First-principles data

Calculations on AgCuI6Rh (space group R3) with r2SCAN+SOC (remark: doubtful: it includes the strain energy of another functional's geometry) yield an energy of mixing from Cu2RhI6 and Ag2RhI6 in the R-3 structure of 1.211 meV/atom.